Simulation summary

When a perovskite-type SrTiO3/BaTiO3 superlattice with (001) interfaces (1:1 cation layers per repeat, no external stress) is calculated with HSE06 on r2SCAN+rVV10 geometries (remark: not checked against measurements), the excess energy over a mechanical mixture of 0.5 perovskite SrTiO3 and 0.5 perovskite BaTiO3 is 13.5 meV per formula unit.